r2SCAN+U run on orthorhombic NaV2O4 (Pmmn) finished: convex hull distance ΔE_hull = 35 meV atom⁻¹, volumetric mass density = 3.76 g cm⁻³
r2SCAN meta-GGA run on orthorhombic Cs2AmNb2O7 (Cmcm) finished: shortest Nb–O distance = 1.84 Å, shortest Am–O distance = 2.48 Å, shortest Cs–O distance = 2.86 Å
r2SCAN meta-GGA run on orthorhombic NbV2B (Cmcm) finished: mean interband ε″ (800–2500 nm) = 45
r2SCAN+rVV10 run on monoclinic Rb2UPu2S6 (C2/m) finished: convex hull distance ΔE_hull = 15 meV atom⁻¹, cohesive energy per atom = 4.95 eV atom⁻¹, volumetric mass density = 5.38 g cm⁻³
r2SCAN meta-GGA run on tetragonal PbGaF5 (I4/m) finished: in-plane electron effective mass m*_ab = 0.77 m_e, effective mass of electrons along the crystallographic c axis = 0.80 m_e
r2SCAN+rVV10 run on orthorhombic Ba2SnBi3 (Pnma) finished: per-atom electron population of the occupied Ba(5p) states = 6.0, occupied Ba 5p band centre relative to E_F = -14.19 eV, per-atom electron population of the occupied Sn(5s) states = 1.6, occupied Sn 5s band centre relative to E_F = -7.18 eV, per-atom electron population of the occupied Sn(5p) states = 2.6, per-atom electron population of the occupied Bi(6s) states = 1.9
r2SCAN meta-GGA run on trigonal TaMoCo4 (P-3m1) finished: Ta 5d contribution to N(E_F) in states per eV per Ta atom = 1.17, Mo 4d contribution to N(E_F) in states per eV per Mo atom = 0.98, Co 3d contribution to N(E_F) in states per eV per Co atom = 0.82
r2SCAN meta-GGA run on RuOsP4 (P2/m) finished: second-order elastic constant C44 = 111 GPa, second-order elastic constant C55 = 187 GPa, second-order elastic constant C66 = 207 GPa, second-order elastic constant C15 = 0.1 GPa, second-order elastic constant C25 = -0.9 GPa, second-order elastic constant C35 = 3.2 GPa
r2SCAN meta-GGA run on hexagonal LuAuIn (P-62m) finished: real part ε_1 of the complex permittivity for 633 nm light = -3.6, absorptive part ε_2 of the complex permittivity for 633 nm light = 20
r2SCAN meta-GGA run on orthorhombic Hf3Cr2Ga6 (Pmmn) finished: magnitude of the Cr spin magnetic moment with spin-orbit coupling = 2.96 μB
r2SCAN meta-GGA run on trigonal TbAl2Ge2 (P-3m1) finished: ⟨V_Bader⟩(Tb) = 18.3 Å³, ⟨V_Bader⟩(Al) = 9.2 Å³, ⟨V_Bader⟩(Ge) = 33.5 Å³
r2SCAN meta-GGA run on orthorhombic V2RuGa (Immm) finished: mean Bader charge on vanadium atoms = 0.66 e, mean Bader charge on ruthenium atoms = -1.19 e, mean Bader charge on gallium atoms = -0.13 e
r2SCAN meta-GGA run on trigonal Ca3Rh2Pd2As4 (P-3m1) finished: second-order elastic constant C11 = 158 GPa, second-order elastic constant C12 = 101 GPa, second-order elastic constant C13 = 45.7 GPa, second-order elastic constant C33 = 98.1 GPa, second-order elastic constant C44 = 33.5 GPa, second-order elastic constant C14 = 4.5 GPa
r2SCAN meta-GGA run on La6Co3Zn (P21/m) finished: per-atom electron population of the occupied Zn(3d) states = 9.9, occupied Zn 3d band centre relative to E_F = -7.33 eV
r2SCAN meta-GGA run on hexagonal CaPtIn (P-62m) finished: interband imaginary permittivity ε″ at 3 eV = 11, interband imaginary permittivity ε″ at 5 eV = 5.0
r2SCAN+rVV10 run on triclinic Sr(H2SO4)(HSO4)2 (P-1) finished: second-order elastic constant C24 = -0.2 GPa, second-order elastic constant C25 = 0.7 GPa, second-order elastic constant C26 = 4.9 GPa, second-order elastic constant C34 = 1.0 GPa, second-order elastic constant C35 = 2.0 GPa, second-order elastic constant C36 = -4.7 GPa